| formula | space group | case | functional | electron band mass [m₀] |
|---|---|---|---|---|
| TiSiO<sub>4</sub> | Cmmm | - | LDA | 0.78 |
| cubic SrSnO<sub>3</sub> | - | +1% strain applied along the [111] axis | TPSS | 0.19 |
| ordered Ta<sub>0.75</sub>Nb<sub>0.25</sub>NO | Cm | +2% equibiaxial strain in (001) | r2SCAN | 1.21 |
| CaPbF4 | P4/nmm | - | LDA | 0.64 |